Computed values

Pd2ErSi in Pnma, No. 62 was studied in DFT-r2SCAN, where its G-modulus equals 54.8 GPa, its E-modulus equals 146 GPa, its ν equals 0.33, its mass density equals 9.88 g/cm3, its hydrostatic bulk modulus equals 141 GPa and its universal anisotropy index A^U equals 0.17.
Within DFT-r2SCAN, Mo3Cs2O10 in C2/c, No. 15 is found to have a G-modulus of 8.3 GPa, an E-modulus of 22.0 GPa, a ν of 0.33, a mass density of 4.05 g/cm3, a hydrostatic bulk modulus of 20.5 GPa and a universal anisotropy index A^U of 1.3.
TiSbS4 in P2/m was studied in r²SCAN+rVV10, where its G-modulus equals 23.9 GPa, its E-modulus equals 58.9 GPa, its ν equals 0.24, its mass density equals 3.80 g/cm3, its hydrostatic bulk modulus equals 26.7 GPa and its universal anisotropy index A^U equals 5.5.
Na3Br2Cl in Immm, No. 71 was studied in r²SCAN+rVV10, where its G-modulus equals 15.5 GPa, its E-modulus equals 38.8 GPa, its ν equals 0.25, its mass density equals 3.01 g/cm3, its hydrostatic bulk modulus equals 25.7 GPa and its universal anisotropy index A^U equals 0.53.
GaInSrBa in Amm2, No. 38 was studied in DFT-r2SCAN, where its G-modulus equals 14.2 GPa, its E-modulus equals 35.9 GPa, its ν equals 0.26, its mass density equals 4.72 g/cm3, its hydrostatic bulk modulus equals 24.6 GPa and its universal anisotropy index A^U equals 1.3.
Within DFT-r2SCAN, Er2BaO4 in Pnma, No. 62 is found to have a G-modulus of 68.5 GPa, an E-modulus of 175 GPa, a ν of 0.28, a mass density of 8.40 g/cm3, a hydrostatic bulk modulus of 132 GPa and a universal anisotropy index A^U of 0.11.
Sc5AuSe4 in I4/m, No. 87 was studied in DFT-r2SCAN, where its G-modulus equals 47.5 GPa, its E-modulus equals 120 GPa, its ν equals 0.26, its mass density equals 5.91 g/cm3, its hydrostatic bulk modulus equals 82.6 GPa and its universal anisotropy index A^U equals 0.80.
In2AuAgO4 in P-6m2, No. 187 was studied in DFT-r2SCAN, where its G-modulus equals 33.3 GPa, its E-modulus equals 92.2 GPa, its ν equals 0.38, its mass density equals 8.42 g/cm3, its hydrostatic bulk modulus equals 127 GPa and its universal anisotropy index A^U equals 4.5.